- reaction [TiO(H₂O)₅]²⁺ + C₂H₂O₄ ⇌ [TiO(C₂H₂O₄)(H₂O)₄]²⁺ + H₂O in aqueous solution, ligand, in any protonation state: oxalate: PBE0-D3(BJ)/SMD//B3LYP-D4 with 12 explicit outer waters (remark: not checked against measurements, and ωB97M-V/SMD's mean absolute error on binding constants is 1.8 log units; a structure keeps a stray imaginary mode) log Keq at 25 °C 1.9
- the aqueous equilibrium [Sn(OH)4(H2O)2] + H3PO4 ⇌ [Sn(H2PO4)(OH)3(H2O)2] + H2O, ligand, in any protonation state: phosphate: ωB97M-V/SMD//B3LYP-D4 with 12 explicit outer waters (remark: not checked against measurements, and ωB97M-V/SMD's mean absolute error on binding constants is 1.8 log units) log Keq at 25 °C 3.8, standard Gibbs free energy change for the reaction at 25 °C -21.6 kJ/mol